DFT results

Formula	Functional	Remark	Volumetric mass density of the gate dielectric [g cm⁻³]	ε_inf (insulator)
Mg₀.₉La₀.₁O₁.₀₅ gate dielectric on 4H-SiC	DFT (r2SCAN)	a learned potential made the glass	3.427	3.068
amorphous Ta0.9Y0.1O2.4 on monolayer WS2	DFT (r2SCAN)	a learned potential made the glass; this method failed its lab check	6.739	3.886